First-principles data

r2SCAN gives monoclinic SrHfPtAu2 (#11) a volume of 22.1 Å3/atom.

r2SCAN gives monoclinic AgCuPdO2 (#12) a volume of 12.9 Å3/atom.